Calculated properties

* Na3Si5B3O16 (P63): DD-r²SCANH offset of the lowest direct gap above the band gap computed with DD-r²SCANH 0.08 eV
* Lu2O6Te (P21212, No. 18): DD-r²SCANH with spin-orbit coupling offset of the lowest direct gap above the band gap computed with DD-r²SCANH 0.19 eV
* AsFMgSr (P4/nmm, No. 129): DD-r²SCANH with spin-orbit coupling offset of the lowest direct gap above the band gap computed with DD-r²SCANH 0.00 eV
* LiBaVO4 (P63): DD-r²SCANH with spin-orbit coupling offset of the lowest direct gap above the band gap computed with DD-r²SCANH 0.04 eV
* O4SiSr2 (P-3m1, No. 164): DD-r²SCANH with spin-orbit coupling offset of the lowest direct gap above the band gap computed with DD-r²SCANH 0.00 eV
* InPaF6 (R-3m): DD-r²SCANH with spin-orbit coupling offset of the lowest direct gap above the band gap computed with DD-r²SCANH 0.02 eV
* MgSiO3 (Cc): DD-r²SCANH offset of the lowest direct gap above the band gap computed with DD-r²SCANH 0.00 eV
* cubic double perovskite CdO6Pb2W: DD-r²SCANH with spin-orbit coupling offset of the lowest direct gap above the band gap computed with DD-r²SCANH 0.25 eV